TaWMoP<sub>3</sub> (space group P-6m2, no. 187), P-6m2 order with 0% unlike pairs by PBEsol => density 10.50 g/cm³, mean distance to the nearest neighbour 2.462 Å, lattice constant a 3.233 Å, lattice constant c 19.35 Å
MoSSe (space group P3m1, no. 156), -0.5% biaxial strain in the (0001) plane by PBE+D3(BJ) => energy relative to the unstrained cell 0.831 meV/atom, mean in-plane stress, positive in tension -1.279 GPa
Hf<sub>4</sub>NbN<sub>5</sub> (space group I4/mmm, no. 139), -1.2% biaxial strain in the (100) plane by PBE => energy relative to the unstrained cell 5.337 meV/atom, mean in-plane stress, positive in tension -6.161 GPa
Ba4NiNbO8 (space group Cmmm) by r²SCAN => largest spin moment on one atom 1.090 μB